monoclinic hafnium(IV) oxide (P21/c), complex formed by a Ca substitutional on Hf and a Lu substitutional on Hf by HSE06 => binding energy (positive if they attract) (Fermi level at mid-gap) -0.38 eV, binding energy (positive if they attract) (Fermi level at the conduction band's bottom) -0.38 eV
alpha-quartz SiO2 (P3221), N on O's site next to Sn on Si's site by r2SCAN => binding energy (positive if they attract) (N_O(0) + Sn_Si(0) → N_O–Sn_Si(0)) 0.30 eV
cubic yttrium sesquioxide, complex formed by an Al substitutional on Y and a Ge substitutional on Y by r2SCAN (remark: some electrons of Al_Y–Ge_Y(-3) may be the host's own; some electrons of Ge_Y(-3) may be the host's own) => binding energy (positive if they attract) (Al_Y(0) + Ge_Y(-3) → Al_Y–Ge_Y(-3)) 0.54 eV
aluminium nitride, complex formed by a B substitutional on Al and a Be substitutional on Al by r2SCAN (remark: the host may rearrange around B_Al–Be_Al(+1)) => binding energy (positive if they attract) (B_Al(+1) + Be_Al(0) → B_Al–Be_Al(+1)) 0.25 eV
baddeleyite (zirconium(IV) oxide), complex formed by a Si substitutional on Zr and an O interstitial by PBE0 => binding energy (positive if they attract) (Si_Zr(0) + O_i(+1) → Si_Zr–O_i(+1)) 1.00 eV, binding energy (positive if they attract) (Si_Zr(0) + O_i(0) → Si_Zr–O_i(0)) 0.64 eV, binding energy (positive if they attract) (Si_Zr(0) + O_i(-2) → Si_Zr–O_i(-2)) 0.82 eV
wurtzite GaN (P63mc), C on Ga's site next to Fe on Ga's site by HSE06 => binding energy (positive if they attract) (Fermi level at the valence band's top) 0.24 eV, binding energy (positive if they attract) (Fermi level at mid-gap) 0.09 eV, binding energy (positive if they attract) (Fermi level at the conduction band's bottom) 0.81 eV, binding energy (positive if they attract) (between neutral defects) 1.26 eV
beta-gallium sesquioxide (C2/m), complex formed by a Ti substitutional on Ga and an interstitial H atom by r2SCAN => binding energy (positive if they attract) (Ti_Ga(+1) + H_i(+1) → Ti_Ga–H_i(+2)) -0.37 eV, binding energy (positive if they attract) (Ti_Ga(0) + H_i(+1) → Ti_Ga–H_i(+1)) 0.02 eV
sapphire (aluminum(III) oxide), complex formed by a Mg substitutional on Al and an Y substitutional on Al by PBE0 => binding energy (positive if they attract) (Mg_Al(+1) + Y_Al(+1) → Mg_Al–Y_Al(+2)) 0.23 eV, binding energy (positive if they attract) (Mg_Al(0) + Y_Al(+1) → Mg_Al–Y_Al(+1)) 0.41 eV, binding energy (positive if they attract) (Mg_Al(0) + Y_Al(0) → Mg_Al–Y_Al(0)) 0.42 eV, binding energy (positive if they attract) (Mg_Al(-1) + Y_Al(0) → Mg_Al–Y_Al(-1)) 0.02 eV
carbon (Fd-3m), complex formed by substitutional Si and substitutional Sn by HSE06 => binding energy (positive if they attract) (Si_C(0) + Sn_C(0) + 2 h⁺ → Si_C–Sn_C(+2)) -0.87 eV, binding energy (positive if they attract) (Si_C(0) + Sn_C(0) + h⁺ → Si_C–Sn_C(+1)) -2.05 eV, binding energy (positive if they attract) (Si_C(0) + Sn_C(0) → Si_C–Sn_C(0)) -3.44 eV
zinc-blende InP (F-43m), C on P's site next to Mg on In's site by r2SCAN => binding energy (positive if they attract) (C_P(-1) + Mg_In(-1) → C_P–Mg_In(-2)) -0.40 eV
4H-SiC (P63mc), Mg on Si's site next to a vacancy of C by HSE06 => binding energy (positive if they attract) (Fermi level at the valence band's top) 1.53 eV, binding energy (positive if they attract) (Fermi level at mid-gap) 3.36 eV, binding energy (positive if they attract) (Fermi level at the conduction band's bottom) 0.84 eV, binding energy (positive if they attract) (between neutral defects) 4.93 eV
ordered Hf0.5Zr0.5O2 (Pc), complex formed by a Ga substitutional on Hf and a Ti substitutional on Hf, an ordered alloy by HSE06 (remark: some electrons of Ga_Hf–Ti_Hf(-4) may be the host's own; the host may rearrange around Ga_Hf–Ti_Hf(-4); some electrons of Ga_Hf(-3) may be the host's own; the host may rearrange around Ga_Hf(-3)) => binding energy (positive if they attract) (Fermi level at the conduction band's bottom) -0.68 eV